DFT results

Task: estimate the ωB97M-V/SMD//B3LYP-D4 result for the aqueous cleavage of the Ge-Si bond of GeH(OH)2-SiH3 (a cluster model of SiGe) by HF (3 further explicit waters, etchant at 1 mol/L, associative path) (remark: this method missed its lab check; ωB97M-V's barriers for Ge and SiGe are far above those from measured etch rates).
Answer: free energy of activation ΔG_act (25 °C, max. rise from reactants or any prior minimum) 157.0 kJ/mol, common logarithm of the transition-state theory (TST) rate per bond per second in 1 molar etchant at 25 °C -14.7 and log_10 of the per-bond second-order Eyring rate constant (M⁻¹ s⁻¹) at 25 °C in the dilute limit -14.7